Computed values

Crystal	Case	Theory	Remark	Result
reaction Al(CH3)* → Al* + CH3* on Al/Rh-terminated RhAl(110) precovered with 5.9 Al(CH3) per nm²	supercell area of 1.01 nm²	r2SCAN+rVV10//rev-vdW-DF2	this method puts whole depositions too far uphill; the layer rearranges into a higher form than its reference, and a lower one may exist	ΔrE for separately adsorbed species 1.91 eV
reaction Ru(CH2CHCHCH2)(PhEt)* + O* → Ru(CH2CHCHCH)(PhEt)* + OH* on Ru(0001)	PhEt: ethylbenzene	r2SCAN+rVV10//rev-vdW-DF2	this method puts whole depositions too far uphill; a bond is so stretched that an adsorbate may be little more than its pieces	ΔrE for separately adsorbed species 0.04 eV
the reaction Ta(CH3C(CH2)(CH3)N)* → Ta* + CH3C(CH2)(CH3)N* on Si-terminated TaSi2(10-12) precovered with 15.7 Si per nm²	1.53 nm² cell	rev-vdW-DF2	this method puts whole depositions too far uphill; the surface itself rearranges; the layer rearranges into a lower form than its reference; an adsorbed state may be short-lived; the layer has a lower arrangement that the search missed; the layer is metastable	ΔrE for separately adsorbed species 0.29 eV
the reaction BF* → B* + F* on Pt(111)	-	rev-vdW-DF2	not checked against measurements	ΔrE for separately adsorbed species 2.71 eV
WO₃ in non-crystalline form	reaction W-O + HBr → W-Br + H-O of one molecule with one W-O bond, lowest located in a site search for this bond type	r2SCAN on r2SCAN+rVV10 geometries	the same calculation in r2SCAN+rVV10 missed its lab check on reaction energies; a learned potential made the glass; its cells are open ones, with large voids; the search is unsure in glasses with a metal	reaction energy relative to the gas-phase molecule and the pristine glass (negative = exothermic) -1.04 eV
α-cristobalite SiO₂(101) with 4.9 Q3 silanols (single Si-OH) per nm²	reaction O-SiH2(NEt2)* + O3 → O-SiH2(NEtCHMe-OOOH)* (oxidant's insertion; following O-H* + SiH2(NEt2)2 → O-SiH2(NEt2)* + HNEt2; the grafted Si is bonded to one O of the surface), 1.63 nm² supercell	RPBE//r2SCAN+rVV10	not checked against measurements; other bonds change too	energy of reaction, from isolated reactants to product -1.52 eV
reaction IrCp(CO)2* + H* → Ir(CO)2* + CpH* on Ir(100)	-	RPBE//rev-vdW-DF2	this method puts whole depositions too far uphill; an adsorbate's ring lies on the surface, and has nearly left its metal	ΔrE for separately adsorbed species -0.26 eV
elementary step CNH₂* → NH₂* + C* on Mo₅Si₃(110) with Si termination	-	r2SCAN+rVV10//rev-vdW-DF2	not checked against measurements	ΔrE for separately adsorbed species -0.07 eV
the reaction CHNH2* → CNH2* + H* on Co/Si-terminated CoSi2(110)	-	RPBE//rev-vdW-DF2	not checked against measurements	ΔrE for separately adsorbed species 0.41 eV
Hf₂Si₂O₅N₂ in non-crystalline form	reaction Si-N + HBr → Si-Br + H-N of one molecule with one Si-N bond, at one 1.78 Å bond picked for a low product and as typical, with the attacked Si bonded to 3 O and 1 N, and the leaving N to 3 Si at angles of 116° and 120° to the bond	r2SCAN+rVV10	this method missed its lab check on reaction energies; a learned potential made the glass; the search is unsure in glasses with a metal; the molecule falls apart with next to no barrier	reaction energy relative to the gas-phase molecule and the pristine glass (negative = exothermic) -0.54 eV
InGaZnO₄ in non-crystalline form	reaction Ga-O + H2O → Ga-OH + H-O of one molecule with one Ga-O bond, lowest located in a site search for this bond type	r2SCAN on r2SCAN+rVV10 geometries	the same calculation in r2SCAN+rVV10 missed its lab check on reaction energies; a learned potential made the glass; the search is unsure in glasses with a metal; the attacked bond doesn't fully break	reaction energy relative to the gas-phase molecule and the pristine glass (negative = exothermic) -0.58 eV
SiHCH₃(a) → SiCH₃(a) + H(a) on Ti₅Si₃(0001)-Si/Ti	-	r2SCAN+rVV10//rev-vdW-DF2	not checked against measurements; run without spin, with rev-vdW-DF2's change with spin added; the program warned about an electronic state	ΔrE for separately adsorbed species -0.88 eV
Si₀.₅Ge₀.₅(100)-(2×1):H (one H per dimer atom)	etch step (*Ge)GeH3 + *Ge-H → *Ge + *Ge + GeH4(g) (GeH4 leaving, with a neighbour's H; once the site has reacted with 2 H2), cell area 1.22 nm²	rev-vdW-DF2//r2SCAN+rVV10	r2SCAN+rVV10 missed its lab check on desorption; may include the relief of strain in an etched pit; one random arrangement of the alloy	ΔE_rxn (to separated products) 1.07 eV; desorption energy of the gas-phase product 0.26 eV
H-terminated AlN(0001) apart from the reaction site	reaction AlCH3(g) + NH2* → NH(AlH(CH3))* (insertion in a surface bond) at a surface Al atom, θ_H = 0.75 ML, neighbouring Al site occupied by H, cell area 1.00 nm²	r2SCAN+rVV10	not checked against measurements; the surface rearranged as it relaxed	energy of reaction, from isolated reactants to product -3.69 eV
β-phase Si₃N₄ (0001) surface functionalized with NH₂ at 6.0 groups/nm² and NH at 6.0 groups/nm²	etch step (*N)GeF3 + HF(g) → *NH + GeF4(g) (HF breaking the last Ge-N back bond; once the site has reacted with 2 HF; Ge in place of the reacting Si atom; the site also has a dative bond to *NH; the site also has a dative bond to *NH2), cell area 1.50 nm²	r2SCAN+rVV10	not checked against measurements; other bonds change too; the reference surface relaxed to a lower form	energy of reaction for infinitely separated reactants and products 0.68 eV
HfAl₂O₅ in non-crystalline form	reaction Al-O + H2 → Al-H + H-O of one molecule with one Al-O bond, one bond chosen for a low-lying TS, d(Al–O) = 1.8 Å, ∠Al–O–Al = 120° and 131° from this bond, 4 O on the attacked Al, 3 Al on the leaving O	PBE0-D3(BJ) on r2SCAN+rVV10 geometries	the same calculation in r2SCAN+rVV10 missed its lab check on reaction energies; a learned potential made the glass; other bonds change too; the search is unsure in glasses with a metal; includes a lasting rearrangement of the glass	reaction energy relative to the gas-phase molecule and the pristine glass (negative = exothermic) 0.50 eV
elementary step SiF₂N(CH₃)₂* → N(CH₃)₂* + SiF₂* over Mo/Si-terminated MoSi₂(110) (tetragonal phase)	-	optB88-vdW//rev-vdW-DF2	not checked against measurements	ΔrE for separately adsorbed species 0.67 eV
clean MgO(100)	etch step PF3(g) → F (on 2 Mg) + PF2 (on 2 Mg and 1 O), with the surface's Mg-O parted (PF3 breaking its P-F bond), cell area 1.41 nm²	r2SCAN+rVV10	not checked against measurements; the product is barely a minimum	ΔE_rxn from isolated reactants to product -0.31 eV
CH₃C* → CH₂C* + H* on Rh(100)	-	r2SCAN+rVV10//rev-vdW-DF2	not checked against measurements	ΔrE for separately adsorbed species 0.06 eV
reaction Al(dmap)(CH3)* → Al(CH3)* + dmap* on Al/Cu-terminated η2-CuAl(001) (axes b < c < a)	dmap: 1-dimethylamino-2-propoxide	RPBE//rev-vdW-DF2	this method puts whole depositions too far uphill	ΔrE for separately adsorbed species 0.30 eV
reaction [CH₃][N]1[Si]2[N]([CH₃])[C]12[CH₃]* → cyclo[C(CH₃)N(CH₃)SiN(CH₃)]* on Co(0001)	-	optB88-vdW//rev-vdW-DF2	not checked against measurements	ΔrE for separately adsorbed species 0.35 eV
amorphous SiBCN with 8% H (modelled as Si28B24N54C8H10)	reaction B-C + CH3OH → B-OCH3 + H-C of one molecule with one B-C bond, at one 1.55 Å bond picked as typical, with the attacked B bonded to 2 N and 1 C, and the leaving C to 2 B and 2 Si at angles of 99°, 111° and 118° to the bond	PBE0-D3(BJ) on r2SCAN+rVV10 geometries	the same calculation in r2SCAN+rVV10 missed its lab check on reaction energies; the glass is a bond-switching model; this glass's gap and easiest reactions may be those of defects	reaction energy relative to the gas-phase molecule and the pristine glass (negative = exothermic) -0.03 eV
RuAl(110) with 9.0 F per nm² on its terrace	etch step *RuF4 + *F → RuF5(g) (the Ru is an adatom, and takes F from the terrace), 1.00 nm² supercell	r2SCAN+rVV10	not checked against measurements; r2SCAN+rVV10's magnetism here may be an artefact; the initial surface has a lower form	E(adsorbed product, lowest form found) − E(reactant state) 0.49 eV
the reaction Ti(CH2)* → Ti* + CH2* on Si/Ti-terminated C54-TiSi2(131) (axes a < b < c)	-	r2SCAN+rVV10//rev-vdW-DF2	this method puts whole depositions too far uphill	ΔrE for separately adsorbed species -0.05 eV